Calculated properties

We ran r2SCAN+rVV10 with HSE06 band edges on ZrOS (110) [P2$_{1}$3] deposited on LaInO$_{3}$ (100) [Pnma] and found that its valence band offset of the film with respect to the substrate is 1.13 eV and its conduction band offset of the film with respect to the substrate is 0.264 eV.
We ran r2SCAN+rVV10 with HSE06 band edges on Na$_{2}$Se (111) [Fm-3m] deposited on Ge (111) [Fd-3m] and found that its valence band offset of the film with respect to the substrate is -2.04 eV and its conduction band offset of the film with respect to the substrate is 0.237 eV.
When P4/nmm SnO(001) on P21/m Bi2In4S9(001) is calculated with r2SCAN+rVV10 with HSE06 band edges, the valence band offset of the film with respect to the substrate is 1.15 eV and the conduction band offset of the film with respect to the substrate is -0.914 eV.
When SrZrO$_{3}$ (100) [Pm-3m] deposited on KMgF$_{3}$ (100) [Pm-3m] is calculated with r2SCAN+rVV10 with HSE06 band edges, the valence band offset of the film with respect to the substrate is 3.77 eV and the conduction band offset of the film with respect to the substrate is -1.18 eV.
When P41212 MgAs4(101) on F-43m GaAs(100), fit 2 is calculated with r2SCAN+rVV10 with HSE06 band edges, the valence band offset of the film with respect to the substrate is -0.572 eV and the conduction band offset of the film with respect to the substrate is -0.475 eV.
We ran r2SCAN+rVV10 with HSE06 band edges on SrGa$_{4}$O$_{7}$ (100) [C2/c] deposited on Te (10-10) [P3$_{1}$21] and found that its valence band offset of the film with respect to the substrate is -3.10 eV and its conduction band offset of the film with respect to the substrate is 0.860 eV.
When CaNb$_{2}$O$_{4}$ (100) [Pbcm] deposited on InAs (100) [F-43m] is calculated with r2SCAN+rVV10 with HSE06 band edges, the valence band offset of the film with respect to the substrate is 0.327 eV and the conduction band offset of the film with respect to the substrate is 2.13 eV.
When YAlO$_{3}$ (001) [Pnma] deposited on RbSmO$_{2}$ (10-14) [R-3m] is calculated with r2SCAN+rVV10 with HSE06 band edges (remark: 4f levels left out), the valence band offset of the film with respect to the substrate is -0.506 eV and the conduction band offset of the film with respect to the substrate is 1.96 eV.
We ran r2SCAN+rVV10 with HSE06 band edges on CuAlSe$_{2}$ (110) [I-42d] deposited on CaS (100) [Fm-3m] and found that its valence band offset of the film with respect to the substrate is 1.06 eV and its conduction band offset of the film with respect to the substrate is -0.0215 eV.
We ran r2SCAN+rVV10 with HSE06 band edges on Te$_{2}$SO$_{7}$ (010) [Pmn2$_{1}$] deposited on NaF (100) [Fm-3m] and found that its valence band offset of the film with respect to the substrate is -1.03 eV and its conduction band offset of the film with respect to the substrate is -5.04 eV.
When P4/nmm PrSF(001) on I-42d CuInSe2(110) is calculated with r2SCAN+rVV10 with HSE06 band edges (remark: 4f levels left out), the valence band offset of the film with respect to the substrate is -1.62 eV and the conduction band offset of the film with respect to the substrate is -0.285 eV.
We ran r2SCAN+rVV10 with HSE06 band edges on TiO$_{2}$ (101) [P4$_{2}$/mnm] deposited on MgV$_{2}$O$_{6}$ (001) [C2/m] and found that its valence band offset of the film with respect to the substrate is 1.69 eV and its conduction band offset of the film with respect to the substrate is 1.09 eV.
We ran r2SCAN+rVV10 with HSE06 band edges on ZnIn$_{2}$Se$_{4}$ (001) [I-4] deposited on Ge (100) [Fd-3m], coincidence cell 3 and found that its valence band offset of the film with respect to the substrate is -1.32 eV and its conduction band offset of the film with respect to the substrate is -0.177 eV.
When Cu$_{2}$SnS$_{3}$ (010) [Cc] deposited on Ge (110) [Fd-3m] is calculated with r2SCAN+rVV10 with HSE06 band edges, the valence band offset of the film with respect to the substrate is -0.393 eV and the conduction band offset of the film with respect to the substrate is -0.461 eV.
When Rb$_{2}$TeCl$_{6}$ (100) [Fm-3m] deposited on HfO$_{2}$ (010) [Pbca] is calculated with r2SCAN+rVV10 with HSE06 band edges, the valence band offset of the film with respect to the substrate is 0.387 eV and the conduction band offset of the film with respect to the substrate is -2.55 eV.
When InSe (0001) [R3m] deposited on SrWO$_{4}$ (112) [I4$_{1}$/a] is calculated with r2SCAN+rVV10 with HSE06 band edges, the valence band offset of the film with respect to the substrate is 2.58 eV and the conduction band offset of the film with respect to the substrate is -2.24 eV.
We ran r2SCAN+rVV10 with HSE06 band edges on AlF$_{3}$ (01-12) [R-3c] deposited on NiSi$_{3}$P$_{4}$ (102) [I-42m] and found that its valence band offset of the film with respect to the substrate is -6.87 eV and its conduction band offset of the film with respect to the substrate is 2.96 eV.
We ran r2SCAN+rVV10 with HSE06 band edges on BaTiO$_{3}$ (110) [P4mm] deposited on ScAlN$_{2}$ (010) [Pmc2$_{1}$] [wurtzite (10-10)], coincidence cell 2 and found that its valence band offset of the film with respect to the substrate is -2.42 eV and its conduction band offset of the film with respect to the substrate is -3.35 eV.
When PbO (100) [Pbcm] deposited on InSe (0001) [P6$_{3}$/mmc] is calculated with r2SCAN+rVV10 with HSE06 band edges, the valence band offset of the film with respect to the substrate is 0.0731 eV and the conduction band offset of the film with respect to the substrate is 1.85 eV.
We ran r2SCAN+rVV10 with HSE06 band edges on ScNbO$_{4}$ (010) [P2/c] deposited on BaSb$_{2}$O$_{6}$ (10-11) [P-31m] and found that its valence band offset of the film with respect to the substrate is 0.161 eV and its conduction band offset of the film with respect to the substrate is 0.432 eV.
We ran r2SCAN+rVV10 with HSE06 band edges on FeAs$_{2}$ (101) [Pnnm] deposited on BaZrO$_{3}$ (100) [Pm-3m] and found that its valence band offset of the film with respect to the substrate is 2.68 eV and its conduction band offset of the film with respect to the substrate is -0.673 eV.
When Si (100) [Fd-3m] deposited on CaMoO$_{4}$ (001) [I4$_{1}$/a] is calculated with r2SCAN+rVV10 with HSE06 band edges, the valence band offset of the film with respect to the substrate is 3.67 eV and the conduction band offset of the film with respect to the substrate is -0.0383 eV.
When C2/c BiVO4(010) on R-3m BaTiF6(10-10) is calculated with r2SCAN+rVV10 with HSE06 band edges, the valence band offset of the film with respect to the substrate is 2.92 eV and the conduction band offset of the film with respect to the substrate is -0.575 eV.
When MoS$_{2}$ (0001) [R3m] deposited on GeO$_{2}$ (110) [P4$_{2}$/mnm] is calculated with r2SCAN+rVV10 with HSE06 band edges, the valence band offset of the film with respect to the substrate is 3.42 eV and the conduction band offset of the film with respect to the substrate is 1.08 eV.
We ran r2SCAN+rVV10 with HSE06 band edges on CuBS$_{2}$ (103) [I-42d] deposited on BaSe$_{3}$ (101) [P-42$_{1}$m] and found that its valence band offset of the film with respect to the substrate is -0.310 eV and its conduction band offset of the film with respect to the substrate is 0.569 eV.
We ran r2SCAN+rVV10 with HSE06 band edges on F-43m GaSb(111)A on P-421m BaSe3(100) and found that its valence band offset of the film with respect to the substrate is 0.761 eV and its conduction band offset of the film with respect to the substrate is -0.482 eV.
When Bi$_{2}$Te$_{3}$ (0001) [R-3m] deposited on MgF$_{2}$ (100) [P4$_{2}$/mnm] is calculated with r2SCAN+rVV10 with HSE06 band edges, the valence band offset of the film with respect to the substrate is 6.17 eV and the conduction band offset of the film with respect to the substrate is -3.20 eV.
When R3m BaTiO3(11-20) on P42/mnm SnO2(100), fit 2 is calculated with r2SCAN+rVV10 with HSE06 band edges, the valence band offset of the film with respect to the substrate is 0.506 eV and the conduction band offset of the film with respect to the substrate is 1.32 eV.
We ran r2SCAN+rVV10 with HSE06 band edges on ZnSe (100) [F-43m] deposited on Cu$_{2}$CdGeSe$_{4}$ (001) [I-42m] and found that its valence band offset of the film with respect to the substrate is 0.0128 eV and its conduction band offset of the film with respect to the substrate is 1.53 eV.
When Ba$_{2}$ZrO$_{4}$ (001) [I4/mmm] deposited on InGaAs$_{2}$ (001) [P-4m2] [zincblende (100)] is calculated with r2SCAN+rVV10 with HSE06 band edges, the valence band offset of the film with respect to the substrate is -2.66 eV and the conduction band offset of the film with respect to the substrate is 1.39 eV.
We ran r2SCAN+rVV10 with HSE06 band edges on MoO$_{3}$ (100) [Pnma] deposited on Sb$_{2}$Te$_{3}$ (0001) [R-3m] and found that its valence band offset of the film with respect to the substrate is -2.54 eV and its conduction band offset of the film with respect to the substrate is 0.455 eV.
When TaVO$_{5}$ (100) [Pnma] deposited on LiCl (100) [Fm-3m] is calculated with r2SCAN+rVV10 with HSE06 band edges, the valence band offset of the film with respect to the substrate is -2.02 eV and the conduction band offset of the film with respect to the substrate is -6.41 eV.